Calculated properties

We ran SevenNet-0 (machine-learned potential) on tetragonal HgZn$_4$Te$_5$ [No. 119] (at 8 GPa) and found that its volume per atom is 27 Å^3/atom.